| formula | space group | case | method | remark | density of states within about 0.2 eV of the Fermi level [states/eV per atom] |
|---|---|---|---|---|---|
| NiZnAl4 | I422 | (100) surface, 12.1 Å film | LDA | - | 0.440 |
| orthorhombic BiGaNi2(010) | Pmc21 | 12.0-Å-thick slab | GGA-PBEsol | - | 0.425 |
| 1T-PdTe2(10-10) | - | 10.6-Å-thick slab | RPBE | doubtful | 0.307 |
| tetragonal Ti2ZrN2O(110) | I4mm | 6.6-Å-thick slab | revPBE | - | 0.411 |